DFT results

trigonal Nb6C5As (P-31m) | SevenNet-0 (machine-learned potential) | formation energy from the elements: -0.33 eV/atom
cubic Sr3NiO4 (Pm-3m) | TASK (remark: not the ground state) | harmonic mean of the directional hole effective masses: 1.023 m_0 | largest local magnetic moment (spin contribution): 1.709 μB
rhombohedral Sc2Al3BN6 (R3), ε_biax = +1% in the (0001) plane | DFT-r2SCAN | V/N: 10.8 A^3/atom
rhombohedral Ti6AgSe8 (R-3) | DFT-HSE06 | calculated band gap: 0.00 eV
gray arsenic (R-3m), uniaxial strain ε = -2% along [1-100] | DFT-r2SCAN | calculated band gap: 0.00 eV; vs lab value: unstrained As (amorphous): band gap = 1.18 eV (300 K)
Zr2HfTaC2N2 (C2/m) | SevenNet-0 (machine-learned potential) | V/N: 12.1 A^3/atom
cubic NaTaF6 (sodium hexafluorotantalate) (Fm-3m), ε_biax = +2% in the (111) plane | DFT-HSE06 | calculated band gap: 8.59 eV
chalcopyrite zinc tin phosphide (I-42d), (001) biaxial strain, ε∥ = +2%, ε⊥ = 0 | GLLB-SC | calculated Eg^dir: 1.305 eV; vs lab value: unstrained ZnSnP2 (chalcopyrite, I-42d): band gap = 1.66 eV (at Γ)
NbRuIr2 (P4/mmm) | MACE-MPA-0 (machine-learned potential) (remark: without LO-TO splitting) | highest Γ-point phonon frequency: 178 cm^-1
tetragonal RuCu5 (P4/mmm) | DFT-PBEsol (remark: without LO-TO splitting) | highest Γ-point phonon frequency: 259 cm^-1
tetragonal TaTiNb4Ge4 (P4/m) | MGGAC | calculated band gap: 0.00 eV
tetragonal UCd (P4/mmm) | DFT-PBEsol | bulk modulus B0: 87 GPa